First-principles data

amorphous InGaZnO<sub>4</sub> with a low mass density of 5.24 g cm⁻³, O atom (bonded to 3 In and 1 Zn; 2.53 Å from the defect) at an O vacancy holding one H (charge +1; as H on metal; the missing O was bonded to 2 In and 2 Zn; nearest metals In at 2.0 Å, Zn at 2.2 Å, In at 2.2 Å, Zn at 2.3 Å and Ga at 3.4 Å) by LAK on r2SCAN geometries (remark: such values missed their lab check; a learned potential made the glass) => quadrupole coupling C_Q of ¹⁷O 2.05 MHz